Calculated properties

| formula | symmetry | functional | E_form [eV/atom] |
|---|---|---|---|
| SrMg3SiN4 | #88 | r2SCAN | -1.18 |
| NdNiAl4 | #63 | r2SCAN | -0.57 |
| LiPbBiCl6 | #163 | r2SCAN+rVV10 | -1.48 |
| ordered Mg0.5Zn0.5In7 | #123 | r2SCAN | 0.01 |
| Ce3Y2ThN6 | C2/m | r2SCAN | -1.79 |
| Sc5Ni4Cu | P4/mmm | r2SCAN | -0.43 |
| LaRhSe | #156 | r2SCAN | -1.44 |
| KBa2Ta3O10 | P4/mmm | r2SCAN | -3.15 |
| FrNaCdSe2 | #119 | r2SCAN+rVV10 | -1.14 |
| C15H12O5 | #2 | r2SCAN+rVV10 | -0.26 |
| Na2Fe(CO3)(SO4) | #11 | r2SCAN+U | -1.81 |
| HgInCl | #139 | r2SCAN+rVV10 | -0.65 |
| ordered Mg0.5Cd0.5S | #115 | r2SCAN | -1.23 |
| ordered Sr0.5Ca1.5LaSbO6 | #1 | r2SCAN | -2.92 |
| BiPtF7 | #14 | r2SCAN | -2.03 |
| Sr3Ag2In9 | #71 | r2SCAN | -0.43 |